DFT results

ZnAlSbTe in R3m by PET-OMat-S (machine-learned potential) (remark: without LO-TO splitting) → ω_max(Γ) 306 cm-1
In₂CdGeSbAs₃ in Cm by DFT-PBEsol → ΔHf -0.08 eV per atom
TiSrBaSeS₃ in P2₁ by WC (remark: doubtful: it includes the strain energy of another functional's geometry) → ΔHf -1.79 eV per atom
MoNaCl₆ in R3̄, +2% [0001] uniaxial strain by DFT-r2SCAN → cell volume per atom 25.7 Å^3/atom
Al₂PdIr₂FeTi₂ in P4̄m2, +2% biaxial strain parallel to (001), zero out-of-plane strain by HSE12s → net spin moment 0.27 μB per atom
GeSi₂ in Imma, +1% [010] uniaxial strain by DFT-PBEsol → lowest zone-centre optic mode frequency (negative when imaginary) 97.98 cm-1, mean phonon thermal conductivity κph at a temperature of 300 K 46.02 W m-1 K-1, directionally averaged lattice thermal conductivity at 300 K without isotope scattering 51.03 W m-1 K-1
Al₃In₅P₈ in Cm by MACE-MPA-0 (machine-learned potential) → modulus of rigidity (Hill average) 35.15 GPa, VRH Young's modulus 92.01 GPa, Poisson's ratio νH in the Hill approximation 0.309, empirical-model Hv 5.307 GPa, polycrystalline longitudinal sound velocity 5.734 km/s, polycrystalline transverse sound velocity 3.016 km/s
P2S3 in Pmn21 by r2SCAN0 → computed direct band gap 4.125 eV
W₂TiC₂ in Immm by HSEsol+SOC → computed electronic band gap 0.00 eV
Ga₂CuSc in R3̄m by DFT-r2SCAN → room-temperature resistivity 18.9 micro-ohm cm
SnAu₂MgBa in I4̄m2 by DFT-HSE06 → near-Fermi-level density of states (DOS, window half-width ≈ 0.2 eV) 0.378 states/eV per atom, modulus of rigidity (Hill average) 20.37 GPa, VRH Young's modulus 54.67 GPa, stiffness matrix element C11 98.93 GPa, stiffness matrix element C12 26.26 GPa, stiffness matrix element C13 49.85 GPa
ZrScMg in P4/nmm by r2SCAN+rVV10 → near-Fermi-level density of states (DOS, window half-width ≈ 0.2 eV) 0.831 states/eV per atom
Zn₃CdSeTe₃ in R3m by r2SCAN+D4 → hole effective mass mh* harmonically averaged over directions 0.242 m₀
orthorhombic germanium monotelluride, +3% isotropic strain within the (001) plane by r2SCAN+rVV10 → unit-cell parameter a 12.40 Å, lattice parameter b 4.307 Å, c-axis lattice parameter 4.247 Å, mass density 5.863 g/cm^3, average nearest-neighbor distance 2.789 Å, d_min(Te–first shell) 2.789 Å [measured: unstrained GeTe (R3m): density = 6.14 g/cm³]
K₄ICl₇ in P1 by DFT-r2SCAN → polycrystalline transverse sound velocity 1.536 km/s, θD from elastic constants 156.8 K
V₂GaCrO₈ in C2/m by SevenNet-l3i5 (machine-learned potential) → lowest zone-centre optic mode frequency (negative when imaginary) 141.7 cm-1